PET-OMat-S (machine-learned potential) gives CdAgZn2 (Fm-3m, #225) an energy of mixing from AgZn and CdZn in the Pm-3m structure of -0.650 meV/atom.